DFT results

According to RPBE, Ba2SrTi3O9 (Cmmm) (remark: doubtful: it includes the strain energy of another functional's geometry) has a formation energy of -2.89 eV per atom.

At the rigid-ion Morse (force field) level, ZnSc2SiO6 (I4/m) (at 8 GPa) shows a volume of 9.8 Å³ per atom.

At the PBE0@PBE level, AlCdY$_{3}$S$_{7}$ (P6$_{3}$, No. 173) (+0.75% biaxial strain in the (0001) plane) shows a theoretical smallest direct gap of 4.048 eV.

At the DFT (PBEsol) level, Co$_{2}$P (Fm$\bar{3}$m, No. 225) (+0.75% biaxial strain in the (001) plane) (remark: without LO-TO splitting) shows a highest zone-center phonon of 410 cm⁻¹.

According to MACE-MPA-0 (machine-learned potential), CuZn4O5 (R3m) has a volume of 12.3 Å³ per atom.

At the PET-OMat-S (machine-learned potential) level, BeCd$_{2}$MgS$_{4}$ (P3m1, No. 156) shows a volume of 22.4 Å³ per atom.

According to PBE+U, Cu$_{2}$MnK$_{3}$F$_{9}$ (P4/mmm, No. 123) has a volume of 14.2 Å³ per atom.

According to RPBE, Al3SbAs2 (P3m1) has a hole mass (harmonic mean over directions) of 0.235 m_e.

According to PBE+D3, In$_{2}$GeSiO$_{7}$ (Cm, No. 8) has a theoretical band gap of 2.57 eV.

At the DFT (PBEsol) level, pyrite-type ZnSe2 (Pa-3) (-1% uniaxial strain along [110]) shows a volume of 20.2 Å³ per atom.

According to DFT (PBE), Al7Te10 (R32) has a theoretical band gap of 1.38 eV.

According to PET-MAD-S 1.6 (machine-learned potential), Cd3TeO6 (P21/c) (+1.5% biaxial strain in the (010) plane) has an energy relative to the unstrained cell of 3.503 meV/atom and a mean in-plane stress, positive in tension of 2.927 GPa.

At the r²SCAN+rVV10 level, Sn$_{2}$Au$_{3}$Ni$_{3}$ (P$\bar{6}$m2, No. 187) shows a density of states within about 0.2 eV of the Fermi level of 0.546 states/eV per atom.

At the DFT (PBEsol) level, TlCu$_{2}$Se$_{2}$ (I4/mmm, No. 139) shows a volume of 20.2 Å³ per atom.

At the DFT (PBE) level, Hf$_{2}$PbSrO$_{6}$ (I4mm, No. 107) shows an electron effective mass of 0.42 electron masses.

At the HSE06@PBE level, AlSbO$_{4}$ (C222$_{1}$, No. 20) (at 1.5 GPa) shows a theoretical band gap of 4.40 eV.